Within r²SCAN+U, Na4NiOF4 [R3m] is found to have an E_form of -2.5 eV per atom.
Within DFT-r2SCAN, K2Au4S3 [#59] is found to have an E_form of -0.6 eV per atom.
LiTi2B5C [#38] was studied in DFT-r2SCAN, where its E_form equals -0.7 eV per atom.
CsHg4Cl5 [#139] was studied in DFT-PBE, where its E_form equals -0.7 eV per atom.
FrRaCrF5 [I4/mmm] was studied in r²SCAN+U+rVV10, where its E_form equals -3.3 eV per atom.
Rb3HfF7 [P4/mbm] was studied in DFT-r2SCAN, where its E_form equals -3.5 eV per atom.
Within DFT-PBE, CoZnGa2 [P42/mnm] is found to have an E_form of -0.2 eV per atom.
Sr2CeO4 [#55] was studied in r²SCAN+U, where its E_form equals -3.4 eV per atom.
Within DFT-PBE, Li2B3C3 [#193] is found to have an E_form of -0.2 eV per atom.
Within DFT-r2SCAN, Rb3NiO3 [#102] is found to have an E_form of -1.2 eV per atom.
LiFeRuO4 [#74] was studied in r²SCAN+U, where its E_form equals -1.6 eV per atom.
Within r²SCAN+rVV10, Na2CdS2 [#10] is found to have an E_form of -1.1 eV per atom.
HfTa2N2 [R-3m] was studied in DFT-r2SCAN, where its E_form equals -1.3 eV per atom.
Within r²SCAN+rVV10, ordered Rb0.8Li0.2Cl [#10] is found to have an E_form of -2.2 eV per atom.
Mo9P [Pmm2] was studied in DFT-PBE, where its E_form equals -0.1 eV per atom.
Cs2LiCrF6 [#225] was studied in r²SCAN+U, where its E_form equals -3.1 eV per atom.
Within DFT-r2SCAN, Mn2Co4GaP [#166] is found to have an E_form of -0.3 eV per atom.
Within DFT-r2SCAN, CsKPdPo2 [Pmmn] is found to have an E_form of -0.8 eV per atom.
NaN2 [#123] was studied in DFT-r2SCAN, where its E_form equals -0.1 eV per atom.
Within DFT-HSE06, Sr3Er2O6 [#167] is found to have an E_form of -3.1 eV per atom.
Within r²SCAN+D4, Ag2PS3 [#2] is found to have an E_form of -0.2 eV per atom.
Sr3Ga2Sn2 [#71] was studied in DFT-r2SCAN, where its E_form equals -0.7 eV per atom.
YCuP [#194] was studied in DFT-r2SCAN, where its E_form equals -1.1 eV per atom.
Sr2CaUO6 [P21/c] was studied in r²SCAN+U, where its E_form equals -3.4 eV per atom.
TaNCl [#11] was studied in r²SCAN+rVV10, where its E_form equals -1.4 eV per atom.
GeAs4Te7 [P-1] was studied in rev-vdW-DF2, where its E_form equals 0.0 eV per atom.
Within DFT-r2SCAN, RbFeHfF7 [#38] is found to have an E_form of -3.4 eV per atom.
Within r²SCAN+rVV10, Gd6CoCl10 [#2] is found to have an E_form of -2.2 eV per atom.
Within DFT-r2SCAN, LaRh2O6 [#162] is found to have an E_form of -1.6 eV per atom.
Within r²SCAN+rVV10, NaH2AsO4·H2O [#11] is found to have an E_form of -1.4 eV per atom.
Within r²SCAN+U, Rb2Fe(SO4)F2 [P21/m] is found to have an E_form of -2.2 eV per atom.
KVF3 [P63/mmc] was studied in DFT-r2SCAN, where its E_form equals -3.0 eV per atom.